First-principles data

Compound; System; Method; Remark; Result
bare tetragonal W2N(001), of the β-Mo2N type; ordered monolayer of the carboxylic acid C5H10O2 (R-COOH → RCOO* + ½ H2, R = butyl), 3.64 molecules per nm², 2 per cell; r2SCAN+rVV10 on rev-vdW-DF2 geometries; "this kind of calculation missed its lab check; such changes were mostly too negative"; coating-induced work function change -1.43 eV
bare Cu(110) surface; ordered monolayer of the thiol C8H18S (R-SH → RS* + ½ H2, R = octyl), 3.72 molecules per nm², 1 per cell; rev-vdW-DF2; "this kind of calculation missed its lab check; without the metal adatoms that real thiolates bind; such changes were mostly too negative; a thicker slab binds a little more weakly"; coating-induced work function change -0.67 eV
H-covered diamond(111) with one H per top C site; ordered monolayer of the alkene C10H20 (C-H* + R-CH=CH2 → C-CH2CH2R*, R = octyl), 3.65 molecules per nm², 1 per cell; BEEF-vdW on rev-vdW-DF2 geometries; "this kind of calculation missed its lab check; such changes were mostly too negative"; work function change upon coating (vacuum level shift, no band bending) -0.38 eV
clean (10-10) facet of GaN; ordered monolayer of the sulfonic acid C8H18O3S (R-SO3H → RSO3* + H*, R = octyl, H* on a surface anion), 3.04 molecules per nm², 1 per cell; optB88-vdW on rev-vdW-DF2 geometries; "this kind of calculation missed its lab check; such changes were mostly too negative"; work function change upon coating (vacuum level shift, no band bending) -0.42 eV
bare rutile SnO2(110); ordered monolayer of the carboxylic acid C9H18O2 (R-COOH → RCOO* + H*, R = octyl, H* on a surface anion), 4.66 molecules per nm², 2 per cell; rev-vdW-DF2; "this kind of calculation missed its lab check; sensitive to the slab's thickness; such changes were mostly too negative; not every molecule is bonded to the surface; protons moved, so the layer isn't quite the equation's product"; work function change upon coating (vacuum level shift, no band bending) -2.17 eV
bare Co(0001) surface; ordered monolayer of the carboxylic acid C8H8O2 (R-COOH → RCOO* + ½ H2, R = benzyl), 4.76 molecules per nm², 2 per cell; r2SCAN+rVV10 on rev-vdW-DF2 geometries; "this kind of calculation missed its lab check; such changes were mostly too negative"; coating-induced work function change -1.40 eV
bare Rh(111) surface; ordered monolayer of the thiol C10H5F17S (R-SH → RS* + ½ H2, R = 1H,1H,2H,2H-perfluorodecyl), 2.68 molecules per nm², 1 per cell; optB88-vdW on rev-vdW-DF2 geometries; "this kind of calculation missed its lab check; such changes were mostly too negative; noisy by about 0.05 eV"; coating-induced work function change -0.19 eV
bare Ag(111) surface; ordered monolayer of the alkyne C20H38 (R-C≡CH → RCC* + ½ H2, R = octadecyl), 5.56 molecules per nm², 2 per cell; BEEF-vdW on rev-vdW-DF2 geometries; "this kind of calculation missed its lab check; such changes were mostly too negative"; coating-induced work function change -1.45 eV
bare Ir(111); ordered monolayer of the amine C10H6F17N (R-NH2 → RNH2*, R = 1H,1H,2H,2H-perfluorodecyl), 2.24 molecules per nm², 1 per cell; BEEF-vdW on rev-vdW-DF2 geometries; "this kind of calculation missed its lab check; such changes were mostly too negative"; coating-induced work function change -1.29 eV
clean (100) facet of TiN; ordered monolayer of the carboxylic acid C7HF5O2 (R-COOH → RCOO* + ½ H2, R = pentafluorophenyl), 3.74 molecules per nm², 2 per cell; r2SCAN+rVV10 on rev-vdW-DF2 geometries; "this kind of calculation missed its lab check; such changes were mostly too negative"; coating-induced work function change 1.79 eV
bare Mo(110) surface; ordered monolayer of the alcohol C8H18O (R-OH → RO* + ½ H2, R = octyl), 4.77 molecules per nm², 1 per cell; BEEF-vdW on rev-vdW-DF2 geometries; "this kind of calculation missed its lab check; such changes were mostly too negative"; coating-induced work function change -2.00 eV
bare Al(111) surface; ordered monolayer of the carboxylic acid C13H23F3O2 (R-COOH → RCOO* + ½ H2, R = 12,12,12-trifluorododecyl), 4.15 molecules per nm², 2 per cell; optB88-vdW on rev-vdW-DF2 geometries; "this kind of calculation missed its lab check; such changes were mostly too negative; noisy by about 0.05 eV; a thicker slab binds a little more weakly"; coating-induced work function change -0.22 eV
hydroxylated monoclinic ZrO2(-111) with 4.5 bridging OH per nm²; ordered monolayer of the silanetriol C8H20O3Si (O-H* + R-Si(OH)3 → O-Si(OH)2R* + H2O, R = octyl), 4.51 molecules per nm², 2 per cell; rev-vdW-DF2; "this kind of calculation missed its lab check; such changes were mostly too negative; the silanes aren't cross-linked; includes a rearrangement of the surface"; work function change upon coating (vacuum level shift, no band bending) 0.00 eV
clean TiO2 anatase (101); ordered monolayer of the phosphonic acid C7H9O3P (R-PO(OH)2 → RPO3H* + H*, R = benzyl, H* on a surface anion), 5.17 molecules per nm², 2 per cell; r2SCAN+rVV10 on rev-vdW-DF2 geometries; "this kind of calculation missed its lab check; such changes were mostly too negative; protons moved, so the layer isn't quite the equation's product"; work function change upon coating (vacuum level shift, no band bending) -1.20 eV
bare tetragonal SrTiO3(001), TiO2-ended; ordered monolayer of the carboxylic acid C19H38O2 (R-COOH → RCOO* + H*, R = octadecyl, H* on a surface anion), 3.3 molecules per nm², 1 per cell; r2SCAN+rVV10 on rev-vdW-DF2 geometries; "this kind of calculation missed its lab check; such changes were mostly too negative"; work function change upon coating (vacuum level shift, no band bending) -0.90 eV
bare RuAl(110); ordered monolayer of the carboxylic acid C12H24O3 (R-COOH → RCOO* + ½ H2, R = 11-hydroxyundecyl), 3.99 molecules per nm², 1 per cell; BEEF-vdW on rev-vdW-DF2 geometries; "this kind of calculation missed its lab check; r2SCAN+rVV10's magnetism here may be an artefact; such changes were mostly too negative"; coating-induced work function change -0.93 eV
bare AlN(10-10); ordered monolayer of the thiol C6HF5S (R-SH → RS* + H*, R = pentafluorophenyl, H* on a surface anion), 3.24 molecules per nm², 2 per cell; BEEF-vdW on rev-vdW-DF2 geometries; "this kind of calculation missed its lab check; such changes were mostly too negative"; work function change upon coating (vacuum level shift, no band bending) 0.71 eV
clean (110) facet of NiAl; ordered monolayer of the alkyne C8H6 (R-C≡CH → RCC* + ½ H2, R = phenyl), 4.33 molecules per nm², 2 per cell; BEEF-vdW on rev-vdW-DF2 geometries; "this kind of calculation missed its lab check; such changes were mostly too negative"; coating-induced work function change -1.52 eV
bare Ti(0001) surface; ordered monolayer of the thiol C6H6S (R-SH → RS* + ½ H2, R = phenyl), 4.49 molecules per nm², 2 per cell; BEEF-vdW on rev-vdW-DF2 geometries; "this kind of calculation missed its lab check; r2SCAN+rVV10's magnetism here may be an artefact; such changes were mostly too negative; a ring has leant over, and binds through its carbons; without spin, though the layer may be magnetic"; coating-induced work function change -1.55 eV
bare θ-TaN(0001), ending in Ta; ordered monolayer of the carboxylic acid C11H5F17O2 (R-COOH → RCOO* + ½ H2, R = 1H,1H,2H,2H-perfluorodecyl), 2.69 molecules per nm², 1 per cell; BEEF-vdW on rev-vdW-DF2 geometries; "this kind of calculation missed its lab check; such changes were mostly too negative; a carboxylate has bent over, and binds through its carbon too"; coating-induced work function change -0.96 eV
clean (110) facet of RuO2; ordered monolayer of the alcohol C12H26O (R-OH → RO* + H*, R = dodecyl, H* on a surface anion), 3.4 molecules per nm², 2 per cell; BEEF-vdW on rev-vdW-DF2 geometries; "this kind of calculation missed its lab check; r2SCAN+rVV10's magnetism here may be an artefact; such changes were mostly too negative; without spin, though the layer may be magnetic"; coating-induced work function change -0.58 eV
clean hexagonal La2O3(0001) slab; ordered monolayer of the sulfonic acid C10H5F17O3S (R-SO3H → RSO3* + H*, R = 1H,1H,2H,2H-perfluorodecyl, H* on a surface anion), 3.74 molecules per nm², 2 per cell; r2SCAN+rVV10 on rev-vdW-DF2 geometries; "this kind of calculation missed its lab check; such changes were mostly too negative; includes a rearrangement of the surface"; work function change upon coating (vacuum level shift, no band bending) 1.22 eV
pristine (010) surface of β-Ga2O3; ordered monolayer of the phosphonic acid C4H11O3P (R-PO(OH)2 → RPO3H* + H*, R = butyl, H* on a surface anion), 2.91 molecules per nm², 2 per cell; optB88-vdW on rev-vdW-DF2 geometries; "this kind of calculation missed its lab check; such changes were mostly too negative; protons moved, so the layer isn't quite the equation's product; includes a rearrangement of the surface"; work function change upon coating (vacuum level shift, no band bending) -0.93 eV
bare Ta(110); ordered monolayer of the phosphonic acid C18H39O3P (R-PO(OH)2 → RPO3* + H2, R = octadecyl), 3.72 molecules per nm², 2 per cell; optB88-vdW on rev-vdW-DF2 geometries; "this kind of calculation missed its lab check; such changes were mostly too negative; noisy by about 0.05 eV"; coating-induced work function change -2.62 eV